Simulation summary

compound, method, W_sep [J m⁻²], minimum distance across the interface d_min [Å], interface dipole potential step ΔV [eV]
P-3m1 Pr2O3(0001)/F-43m BP(111)B stack, r²SCAN+rVV10, 1.05, 1.33, -1.17
F-43m ScPtSb(110)/P-4m2 Si3Ge(112) [diamond structure (110)] stack, r²SCAN+rVV10, 2.00, 2.36, -0.758